The reaction SiH4(g) → SiH3* + H* (dissociative adsorption; SiH3 goes to the N atom and H to the Ga atom) at two top atoms that face each other across a trough (bare Ga and bare N) on clean GaN (10-10) (1.32 nm² supercell) was studied in r2SCAN+rVV10, where its bond distance of the new Si-N bond in the product state equals 1.74 Å and its bond distance of the new H-Ga bond in the product state equals 1.59 Å.